Simulation summary

* SiGe (P-6m2), +1.6% biaxial strain in the (0001) plane: r²SCAN unit-cell parameter a 3.969 Å, lattice parameter c 6.430 Å, D_calc 3.812 g/cm3, avg. NN distance rNN 2.398 Å, min. Ge–1NN distance 2.425 Å, longest Ge–neighbour distance in the first coordination sphere 2.473 Å